With GAM, we obtain for monoclinic ZnGe2O5 in C2/c (remark: doubtful: it includes the strain energy of another functional's geometry) an E_f of -1.4 eV per atom. Calculations on tetragonal MgHgGe2P4 in I-4 with hybrid DFT (HSE06) yield a theoretical minimum direct band gap of 1.889 eV and a median of the optical transition energies of 4.805 eV. With WC, we obtain for MoW6 in C2/m (at 12 GPa) a volume of 15 A^3/atom. Calculations on monoclinic RhAu5 in C2/m with hybrid DFT (HSE06) yield an E_f of 0.1 eV per atom. Calculations on monoclinic hafnium sesquioxide in C2/m (+0.75% [010] uniaxial strain) with DFT (r2SCAN) yield a DOS near E_F (about ±0.2 eV) of 0.334 states/eV per atom, a strain energy of 0.402 meV per atom and a uniaxial stress (tension positive) of 1.209 GPa. With r2SCAN+rVV10, we obtain for L11 PtCu in R-3m a DOS near E_F (about ±0.2 eV) of 0.392 states/eV per atom and a mean Fermi speed of 7.957 10⁵ m/s. With DFT (PBEsol), we obtain for hexagonal NbMnAl in P63/mmc (constrained to the NbMnGa lattice) an average nearest-neighbor distance of 2.553 Å and a mean distance between the aluminum site and the 11 closest atoms of 2.711 Å. Calculations on orthorhombic IrAsTe in Pmn21 with DFT (r2SCAN) yield a Debye temperature from elastic wave velocities of 347.9 K.